Simulation summary

crystal & space group & case & method & remark & result \\
\hline
Mg$_{4}$RhPd$_{2}$Ag & R$\bar{3}$m, #166 & - & SevenNet-0 (machine-learned potential) & - & minimum optical phonon frequency ω$_{min}$ at the Γ point (imaginary modes negative) 68.16 cm⁻¹ \\
MoNi$_{2}$Cu & I4/mmm, #139 & - & GGA-PBEsol & - & ΔH$_{f}$ 0.06 eV per atom \\
Cd$_{2}$HgTe$_{3}$ & P3m1, #156 & - & r²SCAN & - & D$_{calc}$ 6.326 g/cc; mean distance to the closest neighbouring atom 2.841 Å; cell length a 4.645 Å; lattice constant c 11.36 Å; mean distance between the tellurium site and the 4 closest atoms 2.842 Å \\
CsCl-type TiRu & - & sheared by +4.5% between the [110] and [001] axes & LDA & - & optical reflectance for 589 nm light 62.26 %; index of refraction n for 589 nm light 5.724; imaginary refractive index (589 nm) 3.931; index of refraction n for 193 nm light 0.764; imaginary refractive index (193 nm) 2.782 \\
HfZr2S5Te & P1 & +2% biaxial strain in the (001) plane & GLLB-SC & doubtful & electron band mass 0.78 mₑ \\
Fe$_{4}$MnPd$_{3}$ & P4/mmm, #123 & - & HISS & - & near-Fermi-level density of states (DOS, window half-width ≈ 0.2 eV) 0.314 states/eV per atom; spin polarisation of the electronic states near the Fermi level -40.83 %; maximum spin magnetic moment on a single atom 3.912 Bohr magnetons \\
MnFe5Al6 & P4/mmm & +2.25% shear strain between [110] and [001] & GGA-PBEsol & - & magnetization M 0.45 μB/atom \\
Hg4ZnSe4Te & Imm2 & -2% biaxial strain in the (001) plane & SevenNet-l3i5 (machine-learned potential) & - & ΔE vs. the undeformed cell 2.935 meV atom⁻¹; mean in-plane normal stress in the tension-positive convention -0.773 GPa \\